compound, symmetry, system, functional, remark, result
"bare, unpassivated (1̄11) surface of the monoclinic polymorph of ZrO₂", -, "C atom (bonded to 3 F and C; one of 2 alike) of intact adsorbed hexafluoroacetylacetone (enol), θ = 0.75 nm⁻²", PBEsol ΔSCF on r2SCAN+rVV10 geometries, "not checked against measurements; at best metastable, as a reacted form is lower", "C 1s binding energy shift relative to gas-phase Hhfac (C bonded to 3 F and C, at 1.34, 1.34, 1.34 and 1.52 Å from its heavy neighbors) -1.80 eV"
rupture of the Si–N linkage of Si(NHSiH₃)F₂–NHSiH₃ (a molecular model of silicon nitride) by HF and H₃O⁺ acting together in water, -, "3 extra explicit H2O, [preassociated etchant] = 1 M, associative mechanism", ωB97M-V/C-PCM//B3LYP-D4, this method missed its lab check, "relative Gibbs energy of the pre-reactive complex (25 °C, separated reactants as zero) 38.5 kJ mol⁻¹; G(first intermediate, adduct) − G(separated reactants) at 25 °C 57.1 kJ mol⁻¹; relative free energy at 25 °C of the adduct formed as the second intermediate, with the sum of the isolated reactants set to zero -6.8 kJ mol⁻¹; ΔG(separated reactants → H-transfer TS3) at 25 °C 9.4 kJ mol⁻¹; Gibbs free energy change for forming the third intermediate (adduct) from the isolated reactants at 25 °C -19.8 kJ mol⁻¹; free energy of the adduct INT4 relative to the isolated reactants at 25 °C -74.7 kJ mol⁻¹"
the gas-phase dissociative electron attachment e⁻ + NS → N + S⁻, -, -, r2SCAN-D4//ωB97X-D3(BJ), not checked against measurements, "Eth (thermochemical, 0 K) 2.69 eV"
alpha-quartz SiO2, P3221, "As on Si's site next to C on Si's site, charge 0, spin 1/2, about C1 symmetry, nucleus: O with 1 Si at 1.62 Å and 1 As at 1.73 Å, 1.73 Å from the atom with the most spin, the lower in isotropic coupling's size of 2 such", DD-PBE0 on HSE06 geometries, this charge is never the stable one, ¹⁷O isotropic hyperfine coupling constant -18.1 MHz; electron–nuclear dipolar coupling constant T for ¹⁷O (A∥ = A_iso + 2T) -6.76 MHz; CQ(¹⁷O) -8.44 MHz; net spin within the atom's Voronoi cell 0.033 electrons
"bare NiSi(010), in the setting Pnma, whose b is the shortest axis", -, "Cl atom (bonded to Sn, and to Si of the surface; one of 2 alike) of intact adsorbed SnCl4, coverage 0.89 per nm²", PBEsol ΔSCF on r2SCAN+rVV10 geometries, "not checked against measurements; the thin slab distorts; the surface is metastable, as it has a lower form; partly dissociated, with a bond stretched by over 18%; at best metastable, as a reacted form is lower", ΔEB(Cl 2p3/2) relative to Sn-bonded Cl in SnCl₄ gas with the surface's pre-adsorption work function added -2.52 eV
HF attack on cluster-modeled low-k organosilicate (Si(CH₃)₃-OSiH₃) in water with Si-O bond rupture, -, "extra explicit waters: 3, etchant: 1 M, mechanism: associative", ωB97M-V/C-PCM//B3LYP-D4, this method missed its lab check, "relative Gibbs energy of the pre-reactive complex (25 °C, separated reactants as zero) 33.6 kJ mol⁻¹; Gibbs energy of the addition intermediate at 25 °C measured from the isolated reactants 121.8 kJ mol⁻¹; Gibbs energy ΔG of the post-reactive complex relative to the reactants at infinite separation (25 °C) 25.0 kJ mol⁻¹"
4H-SiC(0001):H (1 H per top Si), -, "band of the Si-H stretch of SiH bonded to three C (4 modes per cell) at the reacting site after the step Si-H* + MoO2Cl2 → Si-MoO2Cl* + HCl, A_cell = 1.0 nm²", r2SCAN+rVV10, the product may have lower forms, average length of the stretching bonds 1.484 Å; longitudinal Cartesian force constant between the bonded atoms 16.3 eV/Å²
SiH₃(NSi₂H₆) → SiH₃ + NSi₂H₆ (gas phase), -, -, B2GP-PLYP-D3(BJ)//ωB97X-D3(BJ), not checked against measurements, D_0 4.70 eV